DFT results

r²SCAN on HSE06 geometries run on ordered Hf0.5Zr0.5O2 in Pc, #7, complex of a Sr atom occupying a Hf lattice site and a Sr atom occupying a Hf lattice site, polar orthorhombic phase, Hf and Zr in alternate (001) planes, charge -1, spin 1/2, about C1 symmetry, nucleus: Sr with 8 O at 2.34 to 3.08 Å, part of the defect, 3.51 Å from the atom with the most spin (remark: this charge is never the stable one) finished: CQ(⁸⁷Sr) = 78.6 MHz, spin-up minus spin-down electron count in the atom's Voronoi cell = 0.000 electrons